| compound | symmetry | case | functional | remark | work function [eV] | experiment |
|---|---|---|---|---|---|---|
| (001) Nb$_{2}$VSi$_{6}$ surface | C222 | 19.5 Å film | r²SCAN | - | 3.84 | - |
| tantalum(IV) carbide (TaC) | - | (110)-oriented film, about 8 Å thick, with Ti for the outermost Ta | PBEsol | - | 3.71 | - |
| (110) body-centered cubic vanadium metal surface | - | 12.6 Å film | r²SCAN | - | 4.90 | V (bcc, Im-3m): work function = 4.3 eV (photoelectric emission) |
| (100) RuCuAl$_{4}$ surface | P2$_{1}$/m | 4.1 Å film | PBEsol | - | 4.49 | - |
| (110) ScPdZnAl surface | F$\bar{4}$3m | 11.3 Å film | PBE | - | 3.98 | - |
| (100) Ga$_{2}$AlAsSb$_{2}$ surface | I$\bar{4}$m2 | 5.3 Å film | PBEsol | - | 4.36 | - |
| (110) rock-salt zinc monoxide surface | Fm$\bar{3}$m | 4.5 Å film | PBEsol | - | 4.99 | ZnO (wurtzite, P63mc): work function = 4.5 eV (nominal, varies with doping and surface) |
| SnCuO$_{2}$ | P4mm | free-standing 2D crystal, 2 layers | LDA | doubtful | 5.47 | - |
| lutetium nickel borocarbide (LuNi$_{2}$B$_{2}$C) | I4/mmm | (100) surface plane, 6.9 Å film | PBEsol | - | 4.39 | - |
| disilver monofluoride (Ag$_{2}$F) | P$\bar{3}$m1 | (10$\bar{1}$0) surface plane, 10.0 Å film | PBE | - | 4.85 | - |
| (10$\bar{1}$0) MgAu$_{2}$Al surface | P6$_{3}$/mmc | 7.6 Å film | r2SCAN+D3(BJ)-ATM | - | 4.36 | - |
| (100) MnP-type chromium(III) phosphide surface | - | 8.0 Å film | PBEsol | doubtful | 4.99 | - |